With PBE+D3(BJ), we obtain for ordered W0.5Mo0.5S2 in P-6m2 (under biaxial strain of +1% in the (0001) plane) (remark: doubtful) an electron band mass of 0.66 m₀.
With DFT (LDA), we obtain for Hf2PbCaO6 in Amm2 an electron band mass of 0.79 m₀.
Calculations on HfSr2GeO6 in Fm-3m with DFT (PBE) yield an electron band mass of 0.37 m₀.
Calculations on PbSnSSe in Pm with rev-vdW-DF2 yield an electron band mass of 0.17 m₀.
With DFT (PBEsol), we obtain for KRb2AsF6 in Fm-3m (in the Rb2KInF6 lattice) (remark: doubtful) an electron band mass of 1.28 m₀.
Calculations on In2Sc2YN5 in Imm2 ([100] axis strained uniaxially by +0.5%) with DFT (PBE) yield an electron band mass of 0.28 m₀.